Ba₃Sc₂Bi₄(010) surface [C2/m, #12], d_slab = 9.9 Å
functional: hybrid DFT (HSE06)
calculated band gap: 0.67 eV

WPt₅(100) surface [Cmmm, #65], d_slab = 5.8 Å
functional: hybrid DFT (HSE06)
calculated band gap: 0.00 eV

Al₂Ga₄AsP₅ [P1, #1]
functional: DFT (r2SCAN)
calculated band gap: 1.85 eV

AgCu₉(100) surface [C2/m, #12], d_slab = 16.2 Å
functional: DFT (PBEsol)
calculated band gap: 0.00 eV

RuNi₂Cu(11-20) surface [P-6m2, #187], d_slab = 3.8 Å
functional: hybrid DFT (HSE06)
calculated band gap: 0.00 eV

Hf₃NbCN₂ [I4mm, #107]
functional: r2SCAN+SOC
calculated band gap: 0.00 eV

Mn₂CoNi(100) surface [I-4m2, #119], d_slab = 7.0 Å
functional: hybrid DFT (HSE06)
calculated band gap: 0.00 eV

VPt₄Pd₂ [C2/m, #12]
functional: DFT (PBEsol)
calculated band gap: 0.00 eV